| crystal | space group | theory | DOS within ~0.2 eV of E<sub>F</sub> [states/eV per atom] |
|---|---|---|---|
| Ag2GeSe2Te | Imm2 | optB88-vdW | 0.081 |